At the r2SCAN meta-GGA level, the copper chromium titanium selenide CuCr4TiSe8 [F-43m, No. 216] shows a theoretical band gap of 0.00 eV.
According to HSE06 hybrid DFT, gillespite-type BaCrSi4O10 has a theoretical band gap of 4.26 eV.